Calculated properties

## tetragonal hafnium zirconate (HfZrO4) (#88)
PBE results
remark: doubtful: it includes the strain energy of another functional's geometry
formation enthalpy: -3.48 eV atom⁻¹

## Ni6CdHg2Pb3 (P-6m2)
PBEsol results
remark: doubtful: it includes the strain energy of another functional's geometry
formation enthalpy: 0.02 eV atom⁻¹

## NaSr3IrO6 (R-3c)
PBEsol results
formation enthalpy: -2.18 eV atom⁻¹

## rock salt lead monoselenide
PBE results
remark: doubtful: it includes the strain energy of another functional's geometry
formation enthalpy: -0.58 eV atom⁻¹
measured: formation enthalpy = -99.6 kJ/mol